Simulation summary

ωB97X-D3(BJ) predicts that gaseous Co(CO)(NO)(NCMe)⁻ (doublet, rearranged, anion of: (acetonitrile)(carbonyl)(nitrosyl)cobalt) has a shortest Co-C distance of 1.735 Å and a shortest Co-N distance of 1.861 Å. ωB97X-D3(BJ) predicts that gaseous CoEt(CO)4⁻ (doublet, rearranged, anion of: tetracarbonyl(ethyl)cobalt) has a shortest Co-C distance of 1.765 Å. ωB97X-D3(BJ) gives gaseous CoCp(SMe2)⁺ (quartet, cation of: (cyclopentadienyl)(dimethyl sulfide)cobalt) a shortest Co-C distance (center to ligand) of 2.125 Å, a longest Co-C distance (center to ligand) of 2.247 Å, a Co-S distance of 2.288 Å and a Cp-Co-S angle of 146 degrees.